a-SiO₂ (4.1 OH/nm²), reaction [CH3O3S]* + Ru(EtCp)2 → EtCp* + [CH3O3S]Ru(EtCp) (Ru(EtCp)2 = bis(ethylcyclopentadienyl)ruthenium) at a full inhibitor layer of methanesulfonic acid (bound by MeSO3H + OH* → CH3SO3* + H2O; 3.4 per nm²), cell footprint 1.45 nm², gas pressure set to 10 Pa
functional: transition-state theory on HSE06-D3(BJ)//r2SCAN+rVV10
remark: not checked against measurements; from a constrained structure, not a true saddle; one patch of a glass that a learned potential made; the constraint may raise the top; the slab has a lower form; with estimated vibrations
log k (base 10, k in s⁻¹) for the surface reaction from the adsorbed state at 250 °C: -27.3

NH₂/NH-terminated amorphous Si₃N₄ (4.3 NH₂/nm², 4.3 NH/nm²), reaction [C5HF6O2]* + HfCp(NMe2)3 → NMe2* + [C5HF6O2]Hf(C5H5)(NMe2)2 (HfCp(NMe2)3 = (cyclopentadienyl)tris(dimethylamido)hafnium) at a full inhibitor layer of hexafluoroacetylacetone (enol) (bound by Hhfac + NH2* → C5HO2F6* + NH3; 1.7 per nm²), less one molecule per cell,, cell footprint 1.16 nm², gas pressure set to 10 Pa
functional: transition-state theory on optB88-vdW//r2SCAN+rVV10
remark: not checked against measurements; a higher saddle may lie on the way; from a constrained structure, not a true saddle; its edge-sharing tetrahedra may be unusually reactive; one patch of a glass that a learned potential made; other bonds change too; the slab has a lower form; with estimated vibrations
log k (base 10, k in s⁻¹) for the surface reaction from the adsorbed state at 250 °C: -12.5

a-Al₂O₃ (7.2 OH/nm²), reaction [C5H7O2]* + Mo(NtBu)2(NMe2)2 → NMe2* + [C5H7O2]Mo(NtBu)2(NMe2)* (Mo(NtBu)2(NMe2)2 = bis(tert-butylimido)bis(dimethylamido)molybdenum) at a full inhibitor layer of acetylacetone (enol) (bound by Hacac + OH* → C5H7O2* + H2O; 3.6 per nm²), less one molecule per cell,, cell footprint 1.11 nm², gas pressure set to 10 Pa
functional: transition-state theory on rev-vdW-DF2//r2SCAN+rVV10
remark: not checked against measurements; a lower path may exist; crowded by its periodic images; one patch of a glass that a learned potential made; the slab has a lower form; with estimated vibrations
log k (base 10, k in s⁻¹) for the surface reaction from the adsorbed state at 250 °C: -18.4